hybrid DFT (HSE06) gives the arsenic–aluminum complex (As(Si)–Al(Si)) in low quartz (silicon(IV) oxide) (charge +1, spin 1/2, about C1 symmetry, nucleus: O with 1 Si at 1.60 Å and 1 Al at 1.68 Å, 2.77 Å from the atom with the most spin) (remark: HSE06, which gave the structure, may spread the hole too far) a principal ¹⁷O hyperfine value (smallest in size) of 8.05 MHz, a principal ¹⁷O hyperfine value (middle in size) of 8.40 MHz, a principal ¹⁷O hyperfine value (largest in size) of -31.0 MHz and a core-polarization part of the isotropic ¹⁷O hyperfine coupling of 10.9 MHz.
hybrid DFT (HSE06) predicts that the oxygen–silicon complex (O(i)–Si(Hf)) in monoclinic hafnium(IV) oxide (charge +1, spin 1/2, about C1 symmetry, nucleus: O with 1 O at 1.32 Å, 1 Si at 1.83 Å and 1 Hf at 2.68 Å, part of the defect and with the most spin) has a principal ¹⁷O hyperfine value (smallest in size) of 46.5 MHz, a principal ¹⁷O hyperfine value (middle in size) of 49.6 MHz, a principal ¹⁷O hyperfine value (largest in size) of -241 MHz and a core-polarization part of the isotropic ¹⁷O hyperfine coupling of 80.8 MHz.